tetragonal ScNiGa5 (P4/mmm, tetragonal); DFT-r2SCAN; elastic shear modulus 48 GPa; E 124 GPa
Mg2CdSb2 (P3m1); r2SCAN+rVV10; elastic shear modulus 20 GPa; E 53 GPa
Sm2ReMnB4 (P21/m); DFT-r2SCAN; elastic shear modulus 103 GPa; E 250 GPa
hexagonal Mn3Fe (P63/mmc, hexagonal), treated as non-magnetic; DFT-PBE; elastic shear modulus 145 GPa; E 372 GPa
hexagonal TiNbB4 (P6/mmm, hexagonal); DFT-r2SCAN; elastic shear modulus 248 GPa; E 573 GPa
Al3CrO6 (R32); DFT-PBE; elastic shear modulus 137 GPa; E 342 GPa
Mg2Ni3Ge (R-3m); DFT-r2SCAN; elastic shear modulus 73 GPa; E 186 GPa
orthorhombic CaOs2B2 (Fddd, orthorhombic); DFT-r2SCAN; elastic shear modulus 48 GPa; E 131 GPa
monoclinic Hg2O (C2/c, monoclinic); r2SCAN+rVV10; elastic shear modulus 14 GPa; E 38 GPa
TlGaTe2 (I4/mcm); r2SCAN+rVV10; elastic shear modulus 17 GPa; E 43 GPa
tetragonal Cr3Ni (P4/mmm, tetragonal); DFT-r2SCAN; elastic shear modulus 93 GPa; E 225 GPa
Nb3N2 (R-3c); DFT-r2SCAN; elastic shear modulus 129.5 GPa; E 338 GPa
orthorhombic ErIr2Si (Pnma, orthorhombic); DFT-PBE; elastic shear modulus 68.9 GPa; E 184 GPa
KC3F (P-3m1); r2SCAN+rVV10; elastic shear modulus 47 GPa; E 118 GPa
tetragonal Zr2V4N3 (P-421m, tetragonal); DFT-PBE; elastic shear modulus 110 GPa; E 284 GPa
orthorhombic CsAuO2 (Cmcm, orthorhombic); DFT-r2SCAN; elastic shear modulus 12 GPa; E 31 GPa